HSE12s+SOC run on TiW2Si2C5 (R3m, #160), uniaxial strain ∥ [0001]: +3%, transverse dimensions constant finished: density of states within about 0.2 eV of the Fermi level = 0.280 states/eV per atom
r²SCAN run on Rh2HfLa (P4/mmm, #123) finished: density of states within about 0.2 eV of the Fermi level = 0.755 states/eV per atom, mean Fermi velocity = 3.431 10⁵ m/s, Drude plasma energy (mean over directions) = 4.537 eV, Drude plasma energy (in the basal plane) = 4.489 eV, Drude plasma energy (along c) = 4.630 eV, resistivity times mean free path, ρλ (mean over directions) = 11.14 10⁻¹⁶ Ω m²
HSE06 run on ordered Al0.75Ga0.25 (Pm-3m, #221) finished: density of states within about 0.2 eV of the Fermi level = 0.309 states/eV per atom, mean Fermi velocity = 15.23 10⁵ m/s
LDA (VWN) run on Y2PtAg (Amm2) finished: density of states within about 0.2 eV of the Fermi level = 0.647 states/eV per atom, mean Fermi velocity = 4.249 10⁵ m/s
AM05 run on AlAg4 (Immm, #71) finished: density of states within about 0.2 eV of the Fermi level = 0.243 states/eV per atom
optB88-vdW run on CoPtO2 delafossite finished: density of states within about 0.2 eV of the Fermi level = 0.220 states/eV per atom, mean Fermi velocity = 5.221 10⁵ m/s
vdW-DF-cx run on V2MoC2 (R-3m, #166), same cell size and shape as ZrV2C2 finished: density of states within about 0.2 eV of the Fermi level = 0.891 states/eV per atom
optB88-vdW run on MoVSi3Ge (Cm, #8), +4.5% (100) biaxial strain finished: density of states within about 0.2 eV of the Fermi level = 0.396 states/eV per atom
HSE06 run on Ga3AlN2Sb2 (R3m) finished: density of states within about 0.2 eV of the Fermi level = 0.257 states/eV per atom
vdW-DF-C09 run on SnTi6Sb2 (P-62m, #189) (remark: doubtful: the average over energy may be far from the value at the Fermi level itself, and can even change the other way) finished: density of states within about 0.2 eV of the Fermi level = 0.696 states/eV per atom
PBEsol run on InRhIrTi (I-4m2, #119), -0.5% (001) biaxial strain finished: density of states within about 0.2 eV of the Fermi level = 0.306 states/eV per atom, mean Fermi velocity = 6.385 10⁵ m/s, energy relative to the unstrained cell = 0.704 meV/atom, mean in-plane stress, positive in tension = -1.315 GPa
HSE06+D3(BJ) run on romarchite (tin monoxide) finished: density of states within about 0.2 eV of the Fermi level = 0.030 states/eV per atom